Compound & System & Theory & Remark & Binding energy to the surface (negative if bound) [eV] \\
\hline
ZrCp(NMe2)3 adsorbed on hydroxylated monoclinic HfO2(-111), with 2.3 terminal OH, 2.3 bridging OH and 2.3 H2O per nm² & undissociated, 0.76 molecules/nm² & r²SCAN+rVV10 & not checked against measurements & -1.05 \\
N,N'-diisopropyl-N'',N''-dimethylguanidine adsorbed on α-cristobalite SiO2(101) with 4.9 single silanols per nm² & undissociated, 0.61 molecules/nm² & rev-vdW-DF2//r²SCAN+rVV10 & the same calculation in r2SCAN+rVV10 missed its lab check; at best metastable, as a reacted form is lower in r2SCAN+rVV10 & -1.16 \\
BuSH adsorbed on bare Ru(0001) & undissociated, 0.99 molecules/nm² & r²SCAN+rVV10 & this method missed its lab check; at best metastable, as a reacted form is lower in r2SCAN+rVV10 & -2.09 \\
RuO4 adsorbed on β-Si3N4(0001) with 6.0 NH2 and 6.0 NH per nm² & coverage 0.67 per nm², intact & r²SCAN+rVV10 & not checked against measurements; the gap nearly closes, so it's sensitive to the cell and method & -0.65 \\